Calculated properties

Sr2BiTaO6 [C2/m, No. 12] by HSE06 => ε∞ 4.68, refractive index (RI) 2.16, optical birefringence 0.033, reflectivity below the band gap 0.135, αel 19.5 Å³ per formula unit
C16H20CuN4O6 [P-1, No. 2] by HSE06 => ε∞ 2.77, refractive index (RI) 1.66, optical birefringence 0.314, reflectivity below the band gap 0.062, αel 37.0 Å³ per formula unit
Mg2GaSbN4 [Pmn21] by r2SCAN => ε∞ 5.14, ionic contribution to the dielectric constant 3.97, refractive index (RI) 2.27, optical birefringence 0.136, reflectivity below the band gap 0.151, αel 14.2 Å³ per formula unit
Ba2LaZn2TaO8 [P4/mmm, No. 123] by r2SCAN => ε∞ 4.64, ionic contribution to the dielectric constant 92.7, refractive index (RI) 2.15, optical birefringence 0.007, reflectivity below the band gap 0.134, αel 25.2 Å³ per formula unit